Simulation summary

r2SCAN on HSE06 geometries gives the Ti–Li complex (Ti_Al–Li_Al) in wurtzite aluminum nitride (space group P63mc) (charge 0, spin 1/2, about Cs symmetry, nucleus: N with 4 Al at 1.89 to 1.91 Å, 2.88 Å from the atom with the most spin, mean of 2 alike) a ¹⁴N NQCC of 0.21 MHz and a Voronoi spin population of the atom of 0.046 electrons.